| crystal | symmetry | method | softest optical mode frequency at q = 0 (negative if unstable) [cm⁻¹] |
|---|---|---|---|
| Al2 B3 N6 Sc1 | P31m | PET-MAD-S 1.6 (machine-learned potential) | 96.01 |